Crystal	Symmetry	Case	Method	Remark	Result
hydroxylated monoclinic HfO2 (001) facet with 7.6 μ-OH groups per nm²	-	surface O atom (bonded to 2 Hf, and to C of the adsorbate; accepting an H bond from O; 0.1 Å below the adsorbate-free surface's top heavy atom) beside intact adsorbed hexafluoroacetylacetone (enol), coverage 0.95 per nm²	r2SCAN on r2SCAN+rVV10 geometries	at best metastable, as a reacted form is lower	Bader charge of O (ground state) -1.23 e; Bader charge of O (with the core hole, counting its charge) -0.74 e
(101) surface of α-cristobalite SiO2 with a single-silanol density of 4.9 nm⁻²	-	O atom (in C4H10AlO3; bonded to O and C; accepting an H bond from O) of the adsorbed product of the step O-AlEt2* + O3 → O-AlEt(CH2CH2-OOOH)* (earlier: AlEt3 monomer binds at O-H and loses Et as C2H6), coverage 0.61 per nm²	r2SCAN on r2SCAN+rVV10 geometries	the product may have lower forms; less sure, as electrons probably drifted into a level that the hole pulls down	Bader charge of O (with the core hole, counting its charge) -0.33 e; adsorbate's gain of Bader electrons with the core hole (which overstates the charge transfer) 0.10
MgO	Fm-3m	Sc on Mg's site next to a vacancy of Mg, charge -1	r2SCAN	-	Bader charge of O (mean over 2 atoms 1.6 Å from the defect's centre) -1.55 e; Bader charge of O (mean over 2 atoms 2.6 Å from the defect's centre) -1.61 e; Bader charge of O (mean over 2 atoms 2.7 Å from the defect's centre) -1.64 e; Bader charge of O (mean over 4 atoms 3.4 Å from the defect's centre) -1.63 e; Bader charge of Mg (mean over 4 atoms 3.8 Å from the defect's centre) 1.67 e; Bader charge of Mg (one atom 4.3 Å from the defect's centre) 1.67 e
monoclinic ZrO2	P21/c	F_i-Ti_Zr associate, charge -1	r2SCAN	-	Bader charge of O (one atom 1.3 Å from the defect's centre) -1.22 e; Bader charge of O (one atom 2.0 Å from the defect's centre) -1.32 e; Bader charge of O (one atom 2.1 Å from the defect's centre) -1.32 e; Bader charge of O (one atom 2.2 Å from the defect's centre) -1.24 e; Bader charge of Zr (one atom 2.2 Å from the defect's centre) 2.68 e; Bader charge of Zr (one atom 2.4 Å from the defect's centre) 2.67 e